formula; space group; theory; remark; bulk-to-shear modulus ratio; P-wave velocity VP [km/s]; vt [km/s]; mean sound velocity vm [km/s]; T_Debye [K]; glass limit of κ_lat [W/m-K]; experiment
MgCu6Si2; P4/mmm; r2SCAN meta-GGA; metallic, and in good metals electrons carry most of the heat; 4.42; 5.08; 2.12; 2.40; 300; 0.92; -
Cu8Sb; I4/mmm; r2SCAN meta-GGA; metallic, and in good metals electrons carry most of the heat; 3.46; 4.62; 2.11; 2.38; 304; 0.90; -
MgIrPdAl; F-43m; r2SCAN meta-GGA; metallic, and in good metals electrons carry most of the heat; 3.11; 4.89; 2.32; 2.61; 320; 0.90; -
Cs₂SeO₃; P3̄m1, no. 164; r2SCAN meta-GGA; -; 3.02; 2.73; 1.31; 1.47; 150; 0.35; -
GaIn₃Ti₁₂; P4/mmm, no. 123; r2SCAN meta-GGA; metallic, and in good metals electrons carry most of the heat; 2.66; 5.22; 2.61; 2.93; 332; 0.84; -
cubic SnMg₂; -; r2SCAN meta-GGA; -; 1.26; 5.13; 3.18; 3.51; 354; 0.73; Debye temperature = 240 K (300 K)
Ca2BN2Cl; Pnma; r2SCAN meta-GGA; -; 2.40; 6.41; 3.32; 3.71; 430; 1.1; -
Zn₂MnP₂O₈; P1̄, no. 2; r2SCAN+U; -; 2.33; 5.81; 3.03; 3.39; 449; 1.3; -
LaCaBa₂Se₄; P2/m, no. 10; r2SCAN+rVV10; metallic, and in good metals electrons carry most of the heat; 1.75; 4.20; 2.39; 2.66; 252; 0.51; -
Co₂Te; Cmcm, no. 63; r2SCAN+rVV10; metallic, and in good metals electrons carry most of the heat; 1.35; 3.22; 1.96; 2.17; 247; 0.58; -
Cu₃PtLa₂; Pmm2, no. 25; r2SCAN meta-GGA; metallic, and in good metals electrons carry most of the heat; 5.54; 3.45; 1.32; 1.49; 161; 0.44; -
IrW₂V₅; I4/mmm, no. 139; r2SCAN meta-GGA; metallic, and in good metals electrons carry most of the heat; 2.29; 5.79; 3.04; 3.40; 421; 1.1; -